Computed values

ordered Hf₀.₅Ti₂.₅Fe₂ in P4/mmm by r2SCAN → volume-normalised absorption cross-section of a small spherical particle in water over 400–700 nm 7.9 μm²/μm³, volume-normalised absorption cross-section of a small spherical particle in water over 700–1350 nm 3.5 μm²/μm³
Ta₅Nb₄In₂ in C2/m by r2SCAN → volume-normalised absorption cross-section of a small spherical particle in water over 400–700 nm 14 μm²/μm³, volume-normalised absorption cross-section of a small spherical particle in water over 700–1350 nm 4.6 μm²/μm³
Hf₂PdGa in P4/mmm by r2SCAN → volume-normalised absorption cross-section of a small spherical particle in water over 400–700 nm 16 μm²/μm³, volume-normalised absorption cross-section of a small spherical particle in water over 700–1350 nm 5.5 μm²/μm³
CaLaPt₄In₂ in P6̄m2 by r2SCAN → volume-normalised absorption cross-section of a small spherical particle in water over 400–700 nm 23 μm²/μm³, volume-normalised absorption cross-section of a small spherical particle in water over 700–1350 nm 5.2 μm²/μm³
BaPd2Ag in R-3m by r2SCAN → volume-normalised absorption cross-section of a small spherical particle in water over 400–700 nm 22 μm²/μm³, volume-normalised absorption cross-section of a small spherical particle in water over 700–1350 nm 7.2 μm²/μm³
GaSnSe in R3̄m by r²SCAN+rVV10 → volume-normalised absorption cross-section of a small spherical particle in water over 400–700 nm 6.7 μm²/μm³, volume-normalised absorption cross-section of a small spherical particle in water over 700–1350 nm 6.4 μm²/μm³
Mo2B3 in Cmcm by r2SCAN → volume-normalised absorption cross-section of a small spherical particle in water over 400–700 nm 15 μm²/μm³, volume-normalised absorption cross-section of a small spherical particle in water over 700–1350 nm 3.0 μm²/μm³
Sr₂Cu₂Ga in Immm by r2SCAN → volume-normalised absorption cross-section of a small spherical particle in water over 400–700 nm 34 μm²/μm³, volume-normalised absorption cross-section of a small spherical particle in water over 700–1350 nm 5.0 μm²/μm³
La6In2ON in Fm-3m by r²SCAN+rVV10 → volume-normalised absorption cross-section of a small spherical particle in water over 400–700 nm 25 μm²/μm³, volume-normalised absorption cross-section of a small spherical particle in water over 700–1350 nm 4.2 μm²/μm³
ZrNi₂Ga₂ in P4/nmm by r2SCAN → volume-normalised absorption cross-section of a small spherical particle in water over 400–700 nm 17 μm²/μm³, volume-normalised absorption cross-section of a small spherical particle in water over 700–1350 nm 6.4 μm²/μm³
CrRhO₄ in Cmmm by r²SCAN+U → volume-normalised absorption cross-section of a small spherical particle in water over 400–700 nm 10 μm²/μm³, volume-normalised absorption cross-section of a small spherical particle in water over 700–1350 nm 13 μm²/μm³
ScIn in P4/mmm by r2SCAN → volume-normalised absorption cross-section of a small spherical particle in water over 400–700 nm 14 μm²/μm³, volume-normalised absorption cross-section of a small spherical particle in water over 700–1350 nm 7.4 μm²/μm³
MgPt12B4 in Im-3 by r2SCAN → volume-normalised absorption cross-section of a small spherical particle in water over 400–700 nm 15 μm²/μm³, volume-normalised absorption cross-section of a small spherical particle in water over 700–1350 nm 3.5 μm²/μm³
ThRuIn in C2/m by r2SCAN → volume-normalised absorption cross-section of a small spherical particle in water over 400–700 nm 13 μm²/μm³, volume-normalised absorption cross-section of a small spherical particle in water over 700–1350 nm 5.5 μm²/μm³
YMnPt₆ in P4/mmm by r2SCAN → volume-normalised absorption cross-section of a small spherical particle in water over 400–700 nm 10 μm²/μm³, volume-normalised absorption cross-section of a small spherical particle in water over 700–1350 nm 5.1 μm²/μm³
Ca₂Ag₄Al₅ in Immm by r2SCAN → volume-normalised absorption cross-section of a small spherical particle in water over 400–700 nm 18 μm²/μm³, volume-normalised absorption cross-section of a small spherical particle in water over 700–1350 nm 5.0 μm²/μm³
Mg7Ag2Ga in P3m1 by r2SCAN → volume-normalised absorption cross-section of a small spherical particle in water over 400–700 nm 10 μm²/μm³, volume-normalised absorption cross-section of a small spherical particle in water over 700–1350 nm 5.0 μm²/μm³
SnNb5Se8 in C2/m by r2SCAN → volume-normalised absorption cross-section of a small spherical particle in water over 400–700 nm 15 μm²/μm³, volume-normalised absorption cross-section of a small spherical particle in water over 700–1350 nm 5.1 μm²/μm³
Y₆Ge₃TeSe₂ in C2/m by r²SCAN+rVV10 → volume-normalised absorption cross-section of a small spherical particle in water over 400–700 nm 15 μm²/μm³, volume-normalised absorption cross-section of a small spherical particle in water over 700–1350 nm 5.9 μm²/μm³
ScTiZn₂ in Fm3̄m by r2SCAN → volume-normalised absorption cross-section of a small spherical particle in water over 400–700 nm 17 μm²/μm³, volume-normalised absorption cross-section of a small spherical particle in water over 700–1350 nm 5.4 μm²/μm³
LaAl2 in P63/mmc by r2SCAN → volume-normalised absorption cross-section of a small spherical particle in water over 400–700 nm 12 μm²/μm³, volume-normalised absorption cross-section of a small spherical particle in water over 700–1350 nm 4.0 μm²/μm³
Pt₂ZrIn in Fm3̄m by r2SCAN → volume-normalised absorption cross-section of a small spherical particle in water over 400–700 nm 19 μm²/μm³, volume-normalised absorption cross-section of a small spherical particle in water over 700–1350 nm 7.2 μm²/μm³
La2Rh3Ir in R-3m by r2SCAN → volume-normalised absorption cross-section of a small spherical particle in water over 400–700 nm 13 μm²/μm³, volume-normalised absorption cross-section of a small spherical particle in water over 700–1350 nm 2.9 μm²/μm³
PdPt2Au in R-3m by r2SCAN → volume-normalised absorption cross-section of a small spherical particle in water over 400–700 nm 15 μm²/μm³, volume-normalised absorption cross-section of a small spherical particle in water over 700–1350 nm 2.9 μm²/μm³
SrY₂Ag₂ in P4/mbm by r2SCAN → volume-normalised absorption cross-section of a small spherical particle in water over 400–700 nm 39 μm²/μm³, volume-normalised absorption cross-section of a small spherical particle in water over 700–1350 nm 6.1 μm²/μm³
Sr₂AgIn₄Al₃ in P4̄m2 by r2SCAN → volume-normalised absorption cross-section of a small spherical particle in water over 400–700 nm 11 μm²/μm³, volume-normalised absorption cross-section of a small spherical particle in water over 700–1350 nm 5.2 μm²/μm³
SrPdSi in P2₁/c by r2SCAN → volume-normalised absorption cross-section of a small spherical particle in water over 400–700 nm 24 μm²/μm³, volume-normalised absorption cross-section of a small spherical particle in water over 700–1350 nm 6.0 μm²/μm³
Sr4Zn2AlSi5 in P-6m2 by r2SCAN → volume-normalised absorption cross-section of a small spherical particle in water over 400–700 nm 13 μm²/μm³, volume-normalised absorption cross-section of a small spherical particle in water over 700–1350 nm 8.7 μm²/μm³
Hf₆Zn₆O in Fd3̄m by r2SCAN → volume-normalised absorption cross-section of a small spherical particle in water over 400–700 nm 15 μm²/μm³, volume-normalised absorption cross-section of a small spherical particle in water over 700–1350 nm 5.5 μm²/μm³
TaCoRuIn in F4̄3m by r2SCAN → volume-normalised absorption cross-section of a small spherical particle in water over 400–700 nm 6.5 μm²/μm³, volume-normalised absorption cross-section of a small spherical particle in water over 700–1350 nm 3.4 μm²/μm³
VW₂Mo₅ in I4/mmm by r2SCAN → volume-normalised absorption cross-section of a small spherical particle in water over 400–700 nm 9.9 μm²/μm³, volume-normalised absorption cross-section of a small spherical particle in water over 700–1350 nm 4.1 μm²/μm³
CaMg₉Al₃ in C2/m by r2SCAN → volume-normalised absorption cross-section of a small spherical particle in water over 400–700 nm 8.2 μm²/μm³, volume-normalised absorption cross-section of a small spherical particle in water over 700–1350 nm 2.1 μm²/μm³